r²SCAN+U run on As2 Mn1 O4 (space group P4_2/mbc) finished: electron effective mass = 1.10 electron masses
r²SCAN+rVV10 run on C9H4OF4 (space group P1) finished: electron effective mass = 3.70 electron masses
r²SCAN+rVV10 run on Al1 Na1 Rb2 Sb2 (space group Ibam) finished: electron effective mass = 0.62 electron masses
DFT-r2SCAN run on Cs2AgSc3F12 (space group R-3m) finished: electron effective mass = 0.74 electron masses
r²SCAN+rVV10 run on C9H14N4NiS4 (space group P-1) finished: electron effective mass = 10.00 electron masses
r²SCAN+rVV10 run on CsLiZnPo2 (space group I-4m2) finished: electron effective mass = 0.14 electron masses
r²SCAN+U run on cubic Rb2KCrF6 finished: electron effective mass = 5.20 electron masses
DFT-r2SCAN run on CN (space group Pnnm) finished: electron effective mass = 0.96 electron masses
r²SCAN+rVV10 run on As1 Li1 Rb2 S4 (space group Fddd) finished: electron effective mass = 3.00 electron masses
r²SCAN+rVV10 run on Ba(SCN)Cl·H2O (space group Pnma) finished: electron effective mass = 2.30 electron masses
DFT-r2SCAN run on Bi2 Li3 S6 Y1 (space group C2/m) finished: electron effective mass = 0.52 electron masses
DFT-r2SCAN run on Cr2 O8 Zr1 (space group Pmn2_1) finished: electron effective mass = 2.60 electron masses
DFT-r2SCAN run on Ca1 Cl4 F4 Pb3 (space group P4mm) finished: electron effective mass = 0.54 electron masses
DFT-r2SCAN run on Ac1 As2 O8 Y1 (space group I-4) finished: electron effective mass = 0.46 electron masses
DFT-r2SCAN run on Ce1 H8 K1 N4 (space group C2/c) finished: electron effective mass = 0.56 electron masses
DFT-r2SCAN run on langasite-type Sr3Al3TaSi2O14 finished: electron effective mass = 3.30 electron masses
r²SCAN+rVV10 run on C10H6Cl6N2Zn (space group P-4b2) finished: electron effective mass = 2.50 electron masses
DFT-r2SCAN run on F7 Na3 Pb1 (space group Cm) finished: electron effective mass = 0.93 electron masses
r²SCAN+rVV10 run on Mg2Ga2Te2S3 (space group P-3m1) finished: electron effective mass = 0.32 electron masses
DFT-r2SCAN run on Cs2 F5 O1 Ru1 Tl1 (space group I4mm) finished: electron effective mass = 40.00 electron masses
DFT-r2SCAN run on Ga1 Ni1 S7 Sm3 (space group P6_3) finished: electron effective mass = 5.20 electron masses
r²SCAN+rVV10 run on Cl2 Fr1 Na1 (space group P4/nmm) finished: electron effective mass = 0.38 electron masses
r²SCAN+rVV10 run on C8H7N3O2 (space group P-1) finished: electron effective mass = 6.40 electron masses
r²SCAN+U run on SrCeVO4 (space group I4mm) finished: electron effective mass = 0.85 electron masses
DFT-r2SCAN run on As1 K3 S11 Ta2 (space group Cc) finished: electron effective mass = 2.10 electron masses
r²SCAN+rVV10 run on Br9 Ca1 Rb3 Sn2 (space group P-3m1) finished: electron effective mass = 0.49 electron masses
r²SCAN+rVV10 run on PtN2Se2 (space group C2/m) finished: electron effective mass = 0.64 electron masses
r²SCAN+U run on Mo1 O4 Rh1 (space group I4_1md) finished: electron effective mass = 1.70 electron masses
r²SCAN+rVV10 run on C5H9GdN2O8 (space group C2221) finished: electron effective mass = 20.00 electron masses
DFT-r2SCAN run on BiSc3S6 (space group P21/m) finished: electron effective mass = 1.20 electron masses
r²SCAN+U run on Ac1 Fe2 O8 Sr3 (space group Amm2) finished: electron effective mass = 3.70 electron masses
r²SCAN+rVV10 run on Ag1 Br4 Cs2 Cu1 (space group Fddd) finished: electron effective mass = 0.36 electron masses